Computed values

We ran DFT (PBEsol) on MnP-type PtSi (+3.6% [100]/[001] shear strain) and found that its average nearest-neighbour interatomic distance is 2.416 angstrom, its shortest Pt–X distance (X in the first shell) is 2.389 angstrom and its distance from platinum to the furthest atom in its first coordination sphere is 2.914 angstrom.
We ran PET-MAD-S 1.6 (machine-learned potential) on In5N2Sb2As in C2 and found that its enthalpy of formation is -0.1 eV/atom.
When HgZnS2 in P3m1 is calculated with DFT (PBE), the Debye temperature from elastic constants is 223.9 K.
We ran DFT (LDA) on TaMoS3Se in P3m1 and found that its volume per atom is 18 Å³ per atom.
We ran DFT (PBE) on In4TeSe2S in Cm and found that its cell length a is 11.69 angstrom, its length of lattice vector b is 6.904 angstrom, its unit cell dimension c is 8.240 angstrom, its crystallographic density D_x is 5.450 g/cc, its average nearest-neighbour interatomic distance is 2.785 angstrom and its angle β between the conventional lattice vectors a and c is 134.6 °.
When Y5Si3C in P63/mcm (+1.2% uniaxial strain along [1-100]) is calculated with DFT (PBE), the cell length a is 8.531 angstrom, the unit cell dimension c is 6.397 angstrom, the crystallographic density D_x is 4.490 g/cc, the average nearest-neighbour interatomic distance is 2.771 angstrom, the shortest Si–X distance (X in the first shell) is 2.993 angstrom and the distance from silicon to the furthest atom in its first coordination sphere is 3.148 angstrom.
When Rh3Co2Sn2P in Pbam is calculated with DFT (PBE), the cell length a is 5.580 angstrom, the length of lattice vector b is 10.61 angstrom and the unit cell dimension c is 3.989 angstrom.
When Ag3AsO3 in R3c (+2% (0001) biaxial strain) is calculated with DFT (PBEsol), the cell length a is 8.164 angstrom, the unit cell dimension c is 10.20 angstrom, the crystallographic density D_x is 7.556 g/cc, the average nearest-neighbour interatomic distance is 1.976 angstrom, the shortest Ag–X distance (X in the first shell) is 2.233 angstrom and the distance from silver to the furthest atom in its first coordination sphere is 2.574 angstrom.